Task: estimate the PBEsol result for TaSiC2 [P6_3mc, no. 186].
Answer: calculated band gap 0.00 eV

Q: What does revPBE give for SnGeSeS [Pm, no. 6] (4 + 4 superlattice)?
A: The calculated band gap is 0.40 eV.

Q: What does rSCAN give for Pb4GeCSn2 [P3m1, no. 156] (1 + 1 superlattice)?
A: The calculated band gap is 0.00 eV.

Q: What does RPBE+D3 give for a 2D sheet of BiSbSTe2?
A: The calculated band gap is 0.86 eV.

Q: What does GW (G₀W₀@PBE) give for SnGeSeTe [Pmc2_1, no. 26]?
A: The calculated band gap is 0.74 eV.

Q: What does HSE06@PBE give for RbAu3PBr [P3m1]?
A: The calculated band gap is 0.53 eV.

Q: What does PBEsol give for Ga3AlP2As2 [Cm, no. 8]?
A: The calculated band gap is 0.99 eV.

Q: What does HSE06 give for SnGeO4 [P-42_1m, no. 113] (2 + 2 superlattice)?
A: The calculated band gap is 2.90 eV.

Task: estimate the r2SCAN+rVV10 result for TaNbC2 [P321].
Answer: calculated band gap 0.00 eV

Q: What does LAK give for a 2D sheet of SnSiCS (two layers, parallel, Sn over S) (remark: doubtful)?
A: The calculated band gap is 0.00 eV.

Q: What does PBE+D3(BJ) give for a 2D sheet of tin(IV) selenide (SnSe2) (two layers, parallel, Se over a deeper Se)?
A: The calculated band gap is 0.66 eV.

Task: estimate the HSE06@PBE result for HfSn3Se4S4 [R3m] (1 + 1 superlattice).
Answer: calculated band gap 0.92 eV